crystal, system, functional, calculated smallest direct gap [eV], experiment
CuPt-ordered Ga2PAs, "(11-20) surface plane, 5.9 Å slab", SCAN, 0.732, "GaP0.5As0.5 (alloy, F-43m): smallest direct gap = 2.04 eV (polycrystal, 1e+17 carriers per cm³, 300 K, electroreflectance)"